DFT results

Q: What does HSE give for cubic Li2AuGe (F-43m) (crystal structure from r2SCAN)?
A: The ballistic conductance per area (across the (001) plane) is 0.683 ×10¹⁵ S/m², the ballistic conductance per area (across the (110) plane) is 0.679 ×10¹⁵ S/m² and the ballistic conductance per area (across the (111) plane) is 0.693 ×10¹⁵ S/m².

Task: estimate the r²SCAN + SOC result for rhombohedral LuAu3Al7 (R-3c) (crystal structure from r2SCAN).
Answer: ballistic conductance per area (across the (0001) plane) 0.163 ×10¹⁵ S/m², ballistic conductance per area (across the (10-10) plane) 0.291 ×10¹⁵ S/m², ballistic conductance per area (across the (11-20) plane) 0.283 ×10¹⁵ S/m² and ballistic conductance per area (across the (10-11) plane) 0.275 ×10¹⁵ S/m²

Task: estimate the r²SCAN result for L12 VIr3 (crystal structure from r2SCAN).
Answer: ballistic conductance per area (across the (001) plane) 0.714 ×10¹⁵ S/m², ballistic conductance per area (across the (110) plane) 0.689 ×10¹⁵ S/m² and ballistic conductance per area (across the (111) plane) 0.704 ×10¹⁵ S/m²

Task: estimate the HSE result for Y2Al (Pnma) (r2SCAN structure, axes b < a < c).
Answer: ballistic conductance per area (across the (111) plane) 0.286 ×10¹⁵ S/m²

Q: What does r²SCAN give for tetragonal Pt5GaP (P4/mmm) (crystal structure from r2SCAN) (remark: the lattice has imaginary phonons at 295 K in one or more functionals)?
A: The ballistic conductance per area (across the (001) plane) is 0.208 ×10¹⁵ S/m², the ballistic conductance per area (across the (100) plane) is 0.183 ×10¹⁵ S/m², the ballistic conductance per area (across the (110) plane) is 0.187 ×10¹⁵ S/m², the ballistic conductance per area (across the (101) plane) is 0.198 ×10¹⁵ S/m² and the ballistic conductance per area (across the (111) plane) is 0.193 ×10¹⁵ S/m².

Q: What does TASK give for L12 Zr3Al (remark: not checked against measurements)?
A: The ballistic conductance per area (across the (001) plane) is 0.521 ×10¹⁵ S/m², the ballistic conductance per area (across the (110) plane) is 0.520 ×10¹⁵ S/m², the ballistic conductance per area (across the (111) plane) is 0.502 ×10¹⁵ S/m² and the ballistic conductance per area (mean over all planes) is 0.518 ×10¹⁵ S/m².

Q: What does r²SCAN + SOC give for hexagonal SrZnSi (P63/mmc) (crystal structure from r2SCAN)?
A: The ballistic conductance per area (across the (0001) plane) is 0.0539 ×10¹⁵ S/m², the ballistic conductance per area (across the (10-10) plane) is 0.120 ×10¹⁵ S/m², the ballistic conductance per area (across the (11-20) plane) is 0.121 ×10¹⁵ S/m² and the ballistic conductance per area (across the (10-11) plane) is 0.114 ×10¹⁵ S/m².

Q: What does GGA-PBEsol give for tetragonal Pd5AgP (P4/mmm) (remark: not checked against measurements)?
A: The ballistic conductance per area (across the (001) plane) is 0.597 ×10¹⁵ S/m², the ballistic conductance per area (across the (100) plane) is 0.630 ×10¹⁵ S/m², the ballistic conductance per area (across the (110) plane) is 0.660 ×10¹⁵ S/m², the ballistic conductance per area (across the (101) plane) is 0.632 ×10¹⁵ S/m², the ballistic conductance per area (across the (111) plane) is 0.642 ×10¹⁵ S/m² and the ballistic conductance per area (mean over all planes) is 0.627 ×10¹⁵ S/m².